First-principles data

Within r2SCAN ΔSCF on r2SCAN+rVV10 geometries, a surface Si atom (bonded to H and 2 Si, and to F of the adsorbate; 0.1 Å above the adsorbate-free surface's top heavy atom) beside adsorbed atomic F on (2×1)-reconstructed Si(100) surface with each dimer atom capped by one H (0.85 nm⁻² coverage) (remark: its lab check passed, but had no case like this; a bond of the surface opens) is found to have a BE(Si 2p3/2) relative to E_vac of the surface prior to adsorption (single-line experimental calibration) of 105.24 eV, a XPS chemical shift of Si 2p3/2 from the substrate component of 1.39 eV, an initial-state term of ΔEB(Si 2p3/2) relative to the substrate line of 0.73 eV and a core-hole screening contribution to the Si 2p3/2 BE shift relative to the substrate signal of 0.66 eV.